Computed values

Ac₆PuO₁₂ (R3̄) by r²SCAN+U -> magnetic moment per atom 0.11 Bohr magnetons per atom